When La3 Ni8 Y1 (R3m) is calculated with r2SCAN, the density of states at the Fermi energy is 0.48 per eV per atom. We ran r2SCAN on Cu1 Ni1 (P6₃/mmc) and found that its abs. cross section per particle volume (small sphere in water, 400–700 nm) is 17 μm²/μm³ and its abs. cross section per particle volume (small sphere in water, 700–1350 nm) is 4.3 μm²/μm³.